DFT results

compound	symmetry	functional	net magnetization [Bohr magnetons per atom]
hexagonal tungsten(III) chloride	P6₃/mcm	r2SCAN+U+rVV10	0.0
MnPtP	Pnma	DFT-r2SCAN	1.3
hexagonal La₅Ge₃As	P6₃/mcm	DFT-PBE	0.0
orthorhombic CsRbZnBrCl₃	Pnma	DFT-r2SCAN	0.0
hexagonal Ta₂Cr₃Fe	P6₃/mmc	DFT-PBEsol	0.0
triclinic Na₂(NO₂)(NO₃)	P1	DFT-r2SCAN	0.0
trigonal CsPaCl₆	P-31c	r2SCAN+rVV10	0.0
orthorhombic K₂SnSeS	Pnma	DFT-r2SCAN	0.0
tetragonal YbHCl	P4/nmm	DFT-r2SCAN	0.0
orthorhombic Ta₃O₇F	Cmm2	DFT-r2SCAN	0.0
tetragonal SnSi₄Se₂S₄	I-4m2	DFT-r2SCAN	0.0
K2Fe7O11	P1	r2SCAN+U	0.2
tetragonal RbTlGeTe₄	I-4	DFT-r2SCAN	0.0
monoclinic Cr₇Se₈	C2/m	DFT-PBE	0.3
ramsdellite manganese dioxide	-	DFT-r2SCAN	0.0
Ge3As2Te3	Cm	r2SCAN+rVV10	0.0